At the r²SCAN+U+rVV10 level, rubidium bismuth cobalt chloride (RbBiCo2Cl8) in R-3 shows a volume of 27 A^3/atom.
At the r²SCAN+rVV10 shifted to the HSE06 gap level, RbAgB2Br8 in R-3 shows a direct-transition absorption onset at α = 1 × 10⁴ cm⁻¹ of 5.09 eV, a calculated absorption threshold measured from the band-gap energy of 0.37 eV, a direct-transition absorption onset at α = 10 × 10⁴ cm⁻¹ of 5.58 eV, a direct optical absorption coefficient α at λ = 589 nm of 0.00 per μm and an ideal solar cell efficiency for a 0.5 μm thick absorber with direct absorption only of 0.0 %.
According to r2SCAN meta-GGA, NbNiGa intermetallic in P-6m2 has a ⟨q_Bader⟩(Nb) of 1.02 e, a ⟨q_Bader⟩(Ni) of -0.65 e and a ⟨q_Bader⟩(Ga) of -0.37 e.
According to r2SCAN meta-GGA, lanthanum gold aluminum silicide (LaAu2AlSi) in P4/nmm has a L* value of 75, a CIELAB a* (+ red, − green) of -3, a b* value of -1 and a metric chroma C*_ab of 3.
At the r2SCAN meta-GGA level, CaEu(CN2)Cl2 in Cm shows a m_e* along b of 1.5 m_e, an electron effective mass along a direction 21° from the reciprocal axis c* of 1.6 m_e and an electron effective mass m_e* at 12° to [10−1] of 1.9 m_e.
According to r2SCAN meta-GGA, In3Al in R-3m has a ⟨q_Bader⟩(In) of -0.05 e and a ⟨q_Bader⟩(Al) of 0.16 e.
According to r²SCAN+U, Na4CoAuO5 in Cmcm has an electron effective mass m* of 17.00 m_e.
At the r2SCAN meta-GGA level, La8AuGa2 intermetallic in C2/m shows a per-atom electron population of the occupied Ga(4s) states of 1.2, an occupied Ga 4s band centre relative to E_F of -5.89 eV, a per-atom electron population of the occupied Ga(4p) states of 2.1 and an occupied Ga 4p band centre relative to E_F of -1.43 eV.